Simulation summary

* saddle point for the gas-phase WCl6 + SiH(CH3)3 → WHCl5 + SiCl(CH3)3 ligand-exchange reaction, reaction path with 2S+1 = 1: ωB97X-D3(BJ) r_W–Cl (breaking bond) 2.48 Å, order of the breaking tungsten-chlorine bond from Mayer analysis 0.74, r_Si–H (breaking bond) 1.68 Å, order of the breaking silicon-hydrogen bond from Mayer analysis 0.34, r(W–H) for the bond being formed 1.76 Å, Mayer bond order of the developing tungsten–hydrogen bond 0.51
* gas-phase reaction WCl5 + SiH3OSiOSiH3 → W(SiCl(OSiH3)2)Cl4, second reactant: a molecular model of a twofold Si, which is a silylene; surface modeled: silica: ωB97X-D3(BJ) R_W–Cl (reacting bond in reactant 1) 2.30 Å, BO_Mayer(W–Cl) of the reacting bond in reactant 1 1.10, Hirshfeld charge of W in the first reactant 0.51 e
* the transition state of the gas-phase ligand exchange WO2Cl2 + Si2H6 → WH(O)2Cl + SiH3SiH2Cl, singlet path: ωB97X-D3(BJ) r_W–Cl (breaking bond) 2.48 Å, order of the breaking tungsten-chlorine bond from Mayer analysis 0.58, r_Si–H (breaking bond) 1.71 Å, order of the breaking silicon-hydrogen bond from Mayer analysis 0.42, r(W–H) for the bond being formed 1.80 Å, Mayer bond order of the developing tungsten–hydrogen bond 0.48
* gaseous WCl2(OiPr)4: PBE0-D3(BJ) d_W-Cl (central atom-ligand bond) 2.416 Å, d_W-O (central atom-ligand bond) 1.843 Å, intrinsic atomic orbital charge on the central W 1.84 e, q(W) of the central atom from Bader analysis 3.06 e
* the product complex of the gas-phase abstraction WCl5 + CH3 → WCl4 + CH3Cl, triplet: ωB97X-D3(BJ) W–Cl separation for the bond that undergoes scission in the reaction 2.62 Å, MBO of the W–Cl bond that breaks in the reaction 0.37, C–Cl distance (bond formed in the reaction) 1.78 Å, MBO(C–Cl) for the bond formed during the reaction 0.92
* gas-phase formation of W(NH2NH)Cl5 and HCl from WCl6 and N2H4 by protonolysis: ωB97X-D3(BJ) R_W–Cl (reacting bond in reactant 1) 2.27 Å, BO_Mayer(W–Cl) of the reacting bond in reactant 1 1.17, Hirshfeld charge of W in the first reactant 0.57 e, length of the reacting H–N bond in the second reactant 1.02 Å, BO_Mayer(H–N) of the reacting bond in reactant 2 0.99
* protonolysis reaction WCl6 + (CH3)2NNH2 → W(CH3N(CH3)NH)Cl5 + HCl in the gas phase: ωB97X-D3(BJ) R_W–Cl (reacting bond in reactant 1) 2.27 Å, BO_Mayer(W–Cl) of the reacting bond in reactant 1 1.17, Hirshfeld charge of W in the first reactant 0.57 e, length of the reacting H–N bond in the second reactant 1.01 Å, BO_Mayer(H–N) of the reacting bond in reactant 2 0.99
* intermediate in the gas-phase ligand-exchange reaction WO2Cl2 + BH3 → WH(O)2Cl + BH2Cl, singlet, both breaking and forming bonds present: ωB97X-D3(BJ) W–Cl separation for the bond that undergoes scission in the reaction 2.44 Å, MBO of the W–Cl bond that breaks in the reaction 0.57, B–H separation for the bond that undergoes scission in the reaction 1.29 Å, MBO of the B–H bond that breaks in the reaction 0.58, W–H distance (bond formed in the reaction) 1.89 Å, MBO(W–H) for the bond formed during the reaction 0.34
* gaseous WCl2, name: tungsten dichloride: ωB97X-D3(BJ) (remark: a ground state's spin is unsure) tungsten–chlorine distance (centre to ligand) 2.270 Å, ∠Cl–W–Cl 140 °
* the transition state of the gas-phase reaction WCl5 + Si(NH2)(OSiH3)3 → W(NH2)Cl4 + SiCl(OSiH3)3, doublet path; second reactant: a molecular model of an amino group on oxide; surface modeled: silicon oxynitride: ωB97X-D3(BJ) r_W–Cl (breaking bond) 2.62 Å, order of the breaking tungsten-chlorine bond from Mayer analysis 0.38, r_Si–N (breaking bond) 2.33 Å, order of the breaking silicon-nitrogen bond from Mayer analysis 0.42, r(W–N) for the bond being formed 2.00 Å, Mayer bond order of the developing tungsten–nitrogen bond 0.96
* gaseous WCl4(NMe2)2: PBE0-D3(BJ) d_W-Cl (central atom-ligand bond) 2.333 Å, d_W-N (central atom-ligand bond) 1.970 Å, intrinsic atomic orbital charge on the central W 1.40 e, q(W) of the central atom from Bader analysis 2.58 e
* gas-phase formation of WO(NH2NH)Cl3 and HCl from WOCl4 and N2H4 by protonolysis: ωB97X-D3(BJ) R_W–Cl (reacting bond in reactant 1) 2.28 Å, BO_Mayer(W–Cl) of the reacting bond in reactant 1 1.10, Hirshfeld charge of W in the first reactant 0.69 e, length of the reacting H–N bond in the second reactant 1.02 Å, BO_Mayer(H–N) of the reacting bond in reactant 2 0.99